When interstitial Li diffusion in tantalum (Ta) [P4$_{2}$/mnm] is calculated with PBEsol on r²SCAN geometries (remark: not checked against measurements), the dissolution energy of Li at the rate-limiting saddle point (reference: bulk lithium) is 3.78 eV.